Task: estimate the HSE06 result for lithium- and silicon-codoped wurtzite AlN, with 8.33% and 16.7% of cation sites occupied, respectively (stress-free, one quasi-random Al36Si8Li4N48 cell) (remark: the same calculation in r2SCAN+rVV10 missed its lab check).
Answer: kt2 (electromechanical coupling) 6.2 %

Task: estimate the HSE06 result for calcium- and tantalum-codoped wurtzite GaN, with 4.17% and 2.08% of cation sites occupied, respectively (stress-free, one quasi-random Ga45Ca2TaN48 cell) (remark: not checked against measurements).
Answer: kt2 (electromechanical coupling) 2.0 %

Q: What does HSE06 give for wurtzite AlN with Mg on 12.5% of the cation sites and Ge on 12.5% of the cation sites (stress-free, one quasi-random Al36Mg6Ge6N48 cell) (remark: the same calculation in r2SCAN+rVV10 missed its lab check)?
A: The kt2 (electromechanical coupling) is 6.5 %.

Task: estimate the PBEsol result for Gd-doped wurtzite AlN with Gd on 8.33% of cation sites ((0001) film at -2% biaxial strain, one quasi-random Al44Gd4N48 cell) (remark: the same calculation in r2SCAN+rVV10 missed its lab check).
Answer: kt2 (electromechanical coupling) 4.8 %

Task: estimate the r²SCAN result for wurtzite Al<sub>0.75</sub>Sc<sub>0.25</sub>N doped with Hf (6.25% of cation sites), charge-compensated by cation vacancies (2.08% of cation sites) ((0001) film at -1% biaxial strain, one quasi-random Al32Sc12Hf3N48 cell) (remark: the same calculation in r2SCAN+rVV10 missed its lab check).
Answer: kt2 (electromechanical coupling) 17.0 %

Task: estimate the PBEsol result for wurtzite GaN with Ca on 8.33% of the cation sites and Si on 8.33% of the cation sites (stress-free, one quasi-random Ga40Ca4Si4N48 cell) (remark: not checked against measurements).
Answer: kt2 (electromechanical coupling) 1.8 %

Task: estimate the r²SCAN+rVV10 result for AlN (wurtzite), O content 6.25% of anion sites, compensating cation vacancies 2.08% of cation sites ((0001) film at +1% biaxial strain, Al47N45O3 cell) (remark: this method missed its lab check).
Answer: kt2 (electromechanical coupling) 9.0 %

Task: estimate the r²SCAN+rVV10 result for Y-doped wurtzite GaN with Y on 8.33% of cation sites ((0001) film at -1% biaxial strain, one quasi-random Ga44Y4N48 cell) (remark: not checked against measurements).
Answer: kt2 (electromechanical coupling) 2.6 %

Q: What does r²SCAN+rVV10 give for wurtzite AlN with Be on 4.17% of the cation sites and Zr on 4.17% of the cation sites (stress-free, one quasi-random Al44Be2Zr2N48 cell) (remark: this method missed its lab check)?
A: The kt2 (electromechanical coupling) is 8.1 %.

Task: estimate the LDA result for Lu-doped wurtzite AlN with Lu on 41.7% of cation sites (stress-free, one quasi-random Al28Lu20N48 cell) (remark: the same calculation in r2SCAN+rVV10 missed its lab check).
Answer: kt2 (electromechanical coupling) 22.3 %

Q: What does PBEsol give for GaN (wurtzite), O content 12.5% of anion sites, compensating cation vacancies 4.17% of cation sites (stress-free, Ga46N42O6 cell) (remark: not checked against measurements)?
A: The kt2 (electromechanical coupling) is 1.7 %.

Task: estimate the PBEsol result for Gd-doped wurtzite AlN with Gd on 16.7% of cation sites ((0001) film at -1% biaxial strain, one quasi-random Al40Gd8N48 cell) (remark: the same calculation in r2SCAN+rVV10 missed its lab check).
Answer: kt2 (electromechanical coupling) 6.7 %

Q: What does PBEsol give for Sc-doped wurtzite GaN with Sc on 41.7% of cation sites ((0001) film at -1% biaxial strain, one quasi-random Ga28Sc20N48 cell) (remark: not checked against measurements)?
A: The kt2 (electromechanical coupling) is 8.3 %.

Q: What does PBEsol give for Mg,O-codoped wurtzite Al<sub>0.67</sub>Sc<sub>0.33</sub>N with 4.17% of the cation sites occupied by Mg and 4.17% of the anion sites by O (stress-free, one quasi-random Al30Sc16Mg2N46O2 cell) (remark: the same calculation in r2SCAN+rVV10 missed its lab check)?
A: The kt2 (electromechanical coupling) is 30.6 %.

Q: What does r²SCAN give for wurtzite Ga0.75Sc0.25N with Y on 16.7% of the cation sites (stress-free, one quasi-random Ga28Sc12Y8N48 cell) (remark: not checked against measurements)?
A: The kt2 (electromechanical coupling) is 15.7 %.

Task: estimate the r²SCAN+rVV10 result for Sb-doped wurtzite GaN with Sb on 4.17% of cation sites (stress-free, one quasi-random Ga46Sb2N48 cell) (remark: not checked against measurements; functionals disagree widely).
Answer: kt2 (electromechanical coupling) 0.2 %

Task: estimate the PBEsol result for magnesium- and tantalum-codoped wurtzite AlN, with 16.7% and 8.33% of cation sites occupied, respectively ((0001) film at +1% biaxial strain, one quasi-random Al36Mg8Ta4N48 cell) (remark: the same calculation in r2SCAN+rVV10 missed its lab check).
Answer: kt2 (electromechanical coupling) 16.8 %

Task: estimate the r²SCAN+rVV10 result for wurtzite AlN with Ca on 8.33% of the cation sites and Ti on 8.33% of the cation sites ((0001) film at -2% biaxial strain, one quasi-random Al40Ca4Ti4N48 cell) (remark: this method missed its lab check).
Answer: kt2 (electromechanical coupling) 4.4 %

Task: estimate the PBEsol result for Be-doped wurtzite ZnO with Be on 25% of cation sites ((0001) film at -2% biaxial strain, one quasi-random Zn36Be12O48 cell) (remark: not checked against measurements; linear only in small strains).
Answer: kt2 (electromechanical coupling) 1.7 %

Task: estimate the r²SCAN+rVV10 result for wurtzite Al0.75Sc0.25N with Y on 16.7% of the cation sites ((0001) film at +1% biaxial strain, one quasi-random Al28Sc12Y8N48 cell) (remark: this method missed its lab check).
Answer: kt2 (electromechanical coupling) 24.5 %

Q: What does r²SCAN give for Sc-doped wurtzite GaN with Sc on 50% of cation sites ((0001) film at +1% biaxial strain, one quasi-random Ga24Sc24N48 cell) (remark: not checked against measurements)?
A: The kt2 (electromechanical coupling) is 31.3 %.

Task: estimate the r²SCAN+rVV10 result for wurtzite ZnO doped with Sn (4.17% of cation sites), charge-compensated by cation vacancies (4.17% of cation sites) (stress-free, one quasi-random Zn44Sn2O48 cell) (remark: not checked against measurements).
Answer: kt2 (electromechanical coupling) 16.1 %

Q: What does r²SCAN give for magnesium- and niobium-codoped wurtzite GaN, with 8.33% and 4.17% of cation sites occupied, respectively (stress-free, one quasi-random Ga42Mg4Nb2N48 cell) (remark: not checked against measurements)?
A: The kt2 (electromechanical coupling) is 2.1 %.

Q: What does HSE06 give for w-Al<sub>0.83</sub>Sc<sub>0.17</sub>N with mutually compensating cation and nitrogen vacancies (2.08% and 2.08% of the respective sublattices) (stress-free, one quasi-random Al39Sc8N47 cell) (remark: the same calculation in r2SCAN+rVV10 missed its lab check)?
A: The kt2 (electromechanical coupling) is 14.9 %.